Computed values

At the r2SCAN meta-GGA level, a Nb$_{Zr}$-Sc$_{Zr}$ pair in monoclinic ZrO$_2$ (P2$_1$/c, No. 14) shows a transition level above valence band (0/-1) of 3.44 eV and a transition level above valence band (-1/-2) of 3.90 eV.
According to r2SCAN meta-GGA, a gamma-Y$_2$Si$_2$O$_7$(010) slab (P2$_1$/c, No. 14) (terminated by O over O and Y) has a filled surface states above valence top of 0.52 eV, an empty surface states below conduction bottom of 0.29 eV and a tensile surface stress averaged over directions of 1.5 N/m.
At the r2SCAN+rVV10 with HSE06 band edges level, the point defect V$_{Hg}$ in tetragonal CdHgMg$_2$Se$_4$ (I$\bar{4}$2m, No. 121) shows a zero phonon line (electron capture at charge -1) of 0.77 eV, a relaxation energy (electron capture at charge -1) of 0.48 eV, a mean phonon energy (electron capture at charge -1) of 23 meV, a lower bound on the Huang Rhys factor (electron capture at charge -1) of 20.9 and a classical barrier to nonradiative capture (electron capture at charge -1) of 0.04 eV.
According to r2SCAN meta-GGA, the (100) surface of NaPrTiO4 (P4/nmm) (ending in NaPrTiO4 over NaPrTiO4) has a surface energy of 1.04 J/m2.